Simulation summary

* CH3NCH2 on the Al/Cu-terminated (101) facet of the θ phase of CuAl2: rev-vdW-DF2 (remark: this method missed its lab check on binding energies) harmonic Gibbs free energy of adsorption at 10 Pa and 200 °C -0.21 eV, harmonic Gibbs free energy of adsorption at 10 Pa and 300 °C 0.07 eV, harmonic Gibbs free energy of adsorption at 10 Pa and 400 °C 0.35 eV
* Ti2CN (I41/amd), Pd migration by the vacancy mechanism, an ordered alloy, on Ti's site, paired with a vacancy of Ti: RPBE on r2SCAN geometries (remark: not checked against measurements) Eb(solute–vacancy), with Eb > 0 for attraction 0.25 eV